First-principles data

Formula & Space group & Case & Method & Remark & Result \\
\hline
aluminum (Al) & No. 225 & Co_Al & r2SCAN & - & Co magnetic moment 0.49 μ_B; relaxation volume ΔV_rel -11.4 Å3; nearest Co–Al separation 2.74 angstrom \\
4H-silicon carbide & No. 186 & V_C-Sc_Si associate, 4H polytype, charge -2, spin 1/2, on the hexagonal site of C and the quasi-cubic site of Si, about Cs symmetry, nucleus: Si with 4 C at 1.85 to 1.89 Å, 5.25 Å from the atom with the most spin, mean of 2 alike & r²SCAN on HSE06 geometries & - & N↑ − N↓ in the atom's Voronoi cell 0.006 electrons \\
monoclinic zirconia & - & Y_Zr, charge +1, spin 1, about C1 symmetry, nucleus: O with 3 Zr at 2.09 to 2.40 Å and 1 O at 2.26 Å, 2.68 Å from the atom with the most spin & HSE06 & a lower, rearranged state exists & ¹⁷O isotropic hyperfine coupling constant -33.6 MHz; A_dip(¹⁷O) (A∥ = A_iso + 2A_dip) -36.5 MHz; e²qQ/h for ¹⁷O -7.76 MHz; η 0.24; N↑ − N↓ in the atom's Voronoi cell 0.542 electrons; PAW-sphere s spin population of the atom 0.012 electrons \\
titanium disilicide (TiSi2) & No. 63 & Cd_i & PBEsol on r²SCAN geometries & not checked against measurements; it pushes an atom of Si off its site & E_sol(Cd) vs. bulk Cd 5.66 eV \\
wurtzite AlN with Ca on 8.33% of the cation sites and Zr on 8.33% of the cation sites & - & (0001) film at -3% biaxial strain, one quasi-random Al40Ca4Zr4N48 cell, uniform polarization reversal through the layered hexagonal structure & HSE06 on r²SCAN+rVV10 geometries & not checked against measurements & ferroelectric switching barrier 574.3 meV per formula unit \\
WSi2(112) surface reaction HCN* → CH* + N* (tetragonal structure, Si-terminated slab, 14.5 at./nm² of preadsorbed Si) & - & 1.24 nm² surface supercell & rev-vdW-DF2 & the surface itself rearranges; the search may have missed a lower arrangement of the layer & d(C–N) at the transition state for the bond being cleaved 2.08 angstrom; transition-state imaginary-mode wavenumber with immobile slab atoms, sign dropped 310 1/cm; net adsorbate charge at the transition state from Bader analysis -3.11 e; change in forward activation energy on including zero-point energy -0.07 eV \\
step Mo((CH3)3CN)2(NH2)* -> Mo((CH3)3CN)2* + NH2* on the Mo/N-terminated β-Mo2N(001) slab & - & - & optB88-vdW//rev-vdW-DF2 & this method puts whole depositions too far uphill; the program warned about an electronic state & reaction energy at infinite separation of the adsorbed species -0.17 eV \\
BaTiO3 (perovskite, 8 f.u. cell, 2 Na in place of Ba, 2 Nb in place of Ti) & - & single SQS, zero stress, Cm, pseudocubic a ≤ b ≤ c, monodomain, 0 K, clamped & PBEsol & the same calculation in r2SCAN+rVV10 missed its lab check; the cell is polar, so this may be a frozen ferroelectric's response & lowest principal static dielectric constant 39.8; intermediate principal component of the diagonalized static dielectric tensor 103; static dielectric constant κ along the highest-permittivity principal axis 160 \\
O vacancy near the interface of amorphous Al2O3 on bixbyite In2O3(001) & - & 3.0 Å into the amorphous Al2O3 from interface 1, at a site bonded to 3 Al, Fermi level at the VBM of bixbyite In2O3, against O2 molecules & r2SCAN & one site in one model; not checked against measurements & E_form(q = +1) 4.31 eV; E_form(q = 0) 6.44 eV \\
nickel monosilicide (NiSi) & No. 62 & phosphorus hopping between interstitial positions, equilibrium configuration P replacing Si (host Si ejected), highest transition state on the [010] path, P with 4 Si and 6 Ni nearest neighbours & r2SCAN & rough, from a coarse k-mesh & relaxation volume ΔV_rel 16.1 Å3 \\
NH2/NH-terminated β-Si3N4(0001) (6.0 NH2 nm⁻², 6.0 NH nm⁻²) & - & reaction N-H* + Cu(dmap)2 → N-Cu(dmap)* + Hdmap (first ligand exchange; dmap = 1-dimethylamino-2-propoxo), surface cell area 1.50 nm² & r²SCAN+rVV10 & not checked against measurements & adsorption energy before reaction (negative if bound) -0.93 eV; E_rxn (separated products vs. separated reactants) 0.56 eV; energy change from the separated reactants to the separated products, at the energetically preferred site found 0.07 eV; energy of the adsorbed products relative to the separated reactants, before desorption -0.02 eV; energy of desorption of the gaseous product 0.57 eV \\
Ni at the Σ3 (111)[1-10] symmetric tilt grain boundary (coherent twin) in fcc Cu & - & substituting for Cu, 1.51 solute atoms per nm² & LAK + Landauer transport & the same calculation in r2SCAN missed its lab check on pure metals' clean boundaries; the solute hardly binds there; the solute's site lies off the boundary plane; may not be converged & segregation-induced change in GB specific resistance 0.0393 fΩ m²; specific resistance 0.0650 fΩ m²; R̄ 6.76 %; Landauer conductance divided by cross-sectional area 1.040 ×10¹⁵ S/m² \\
zinc-blende BP & F-43m & H on P's site, charge +2, H relaxed off the site, no free-carrier scattering, 1e20 defects/cm³ & PBEsol (partly with r²SCAN force constants) + T-matrix and Boltzmann transport & the same calculation in r2SCAN missed its lab check on dopants that give free carriers; from a small supercell, whose images affect the defect strongly & defect contribution to the mean phonon scattering rate at 1.5 THz 0.52 ns⁻¹; defect contribution to the mean phonon scattering rate at 2 THz 1.7 ns⁻¹; defect contribution to the mean phonon scattering rate at 3 THz 8.8 ns⁻¹; defect contribution to the mean phonon scattering rate at 4 THz 30 ns⁻¹; defect contribution to the mean phonon scattering rate at 6 THz 220 ns⁻¹; defect contribution to the mean phonon scattering rate at 8 THz 200 ns⁻¹ \\
gas-phase abstraction SiH(N(CH3)2)3 + H → SiH(N(CH2)(CH3))(N(CH3)2)2 + H2 & - & - & transition-state theory with Eckart tunneling on ωB97M-V//ωB97X-D3(BJ) & - & log10 of the high-pressure-limit rate constant (cm³ molecule⁻¹ s⁻¹) at 100 °C -12.2; log10 of the high-pressure-limit rate constant (cm³ molecule⁻¹ s⁻¹) at 200 °C -11.9; log10 of the high-pressure-limit rate constant (cm³ molecule⁻¹ s⁻¹) at 300 °C -11.6; log10 of the high-pressure-limit rate constant (cm³ molecule⁻¹ s⁻¹) at 400 °C -11.3 \\
Zr2Al2O7 with an amorphous structure & - & reaction Al-O + H2 → Al-H + H-O of one molecule with one Al-O bond, single representative site, bond length 2.08 Å, nearest neighbors 5 O for the attacked Al and 2 Al and 2 Zr for the leaving O, whose other bonds lie at 91°, 94° and 109° to the breaking bond & r²SCAN on r²SCAN+rVV10 geometries & the same calculation in r2SCAN+rVV10 missed its lab check on reaction energies; a learned potential made the glass; other bonds change too; the search is unsure in glasses with a metal & net reaction energy E_rxn (reference: molecule in vacuum and empty glass matrix, negative values favorable) 1.39 eV \\
initially bare Cu2O(111), after adsorbing 4.8 HBr per nm² & - & 1.24 nm² cell & rev-vdW-DF2//r²SCAN+rVV10 & a rebuilt layer, which a real surface needn't reach & shift of the vacuum level from the unmodified surface, relative to the potential deep in the slab 0.60 eV \\